At the optB86b-vdW level, monoclinic TaPtGe [P2$_{1}$/m] shows an average DOS within approximately ±0.4 eV of the Fermi level of 0.383 states/eV per atom.
According to GAM, Ru6Cu2IrCo6 [Cm] (remark: not the ground state; doubtful: it includes the strain energy of another functional's geometry) has an alloy formation enthalpy from the R3m parent compounds Ru$_{2}$IrCo$_{2}$ and Ru$_{2}$CuCo$_{2}$ of 27.60 meV atom⁻¹.
At the r2SCAN level, the point defect Ag$_{Ni}$ in monoclinic Li$_{2}$NiCuO$_{4}$ [P2/m] (on 1 of 4 sublattice sites) shows an average DOS within approximately ±0.4 eV of the Fermi level of 0.213 states/eV per atom.
According to LDA (VWN), the (010) surface plane of orthorhombic ordered W$_{0.5}$Mo$_{0.5}$ [Amm2] (slab thickness = 8.9 Å) has a calculated E$_{g}$ of 0.0 eV.
At the HSE06 level, tetragonal ordered Ag$_{5}$ZnAs$_{0.5}$P$_{0.5}$ [I4/mmm] shows an average volume per atom of 18 Å³ per atom.
At the r2SCAN level, the point defect V$_{S}$[0] (site 2 of 5) in trigonal Ti$_{2}$Pt$_{3}$S$_{5}$Se$_{5}$ [P3m1] (45-site supercell, all Δμ = 0 relative to the elemental phases) (remark: doubtful: it includes the strain energy of another functional's geometry) shows a formation energy of 1.7 eV.
At the PBEsol level, orthorhombic ordered Cd$_{0.75}$Hg$_{0.25}$As$_{2}$ [C222] shows a calculated E$_{g}$ of 0.0 eV.
At the r2SCAN level, cubic Ti$_{4}$Co$_{16}$CuNi$_{3}$ [P$\bar{4}$3m] (remark: doubtful) shows a net spin moment of 1.0 μB per atom.